compound  symmetry  case  functional  result
Zn8S2Se3Te3  Pm  -3% biaxial strain in the (001) plane  CHGNet 0.3.0+D3(BJ) (machine-learned potential)  volume 23.0 Å3/atom
hexagonal TaSnS₄  P6̄m2, #187  -  DFT (LDA)  mean density of states in a window of roughly ±0.2 eV centred on E_F 0.473 states/eV per atom
trigonal Co₉Al₂Ge  P3̄m1, #164  -  DFT-PBEsol  magnetization M 0.89 μ_B/atom
rhombohedral Zn₇S₄Se₃  R3m, #160  (0001)-plane biaxial strain: -1.2%  Stillinger-Weber (force field)  volume 20.8 Å3/atom